Calculated properties

InGaPAs [P3m1] was studied in HSEsol, where its theoretical minimum direct energy gap equals 1.051 eV. α-LaB3O6 (+2.4% biaxial strain in the (001) plane, other dimensions held) was studied in HSE06@PBE, where its theoretical minimum direct energy gap equals 7.699 eV. Within PBEsol, ZnS [P3m1] (+2.4% uniaxial strain along [1-100]) is found to have a theoretical minimum direct energy gap of 1.996 eV. When unstrained ZnS (zinc blende, F-43m) is measured, the band gap is 3.7 eV. Within vdW-DF-cx, GaAlSe3 [C2/m] (remark: doubtful: the gap is so narrow that the bands may be crossed or inverted) is found to have a theoretical minimum direct energy gap of 0.143 eV.